TlInBi2F8 in Cm, monoclinic by PBEsol (remark: doubtful: it includes the strain energy of another functional's geometry) => mixing energy relative to TlBiF4 and InBiF4 in the P21 structure 0.879 meV atom⁻¹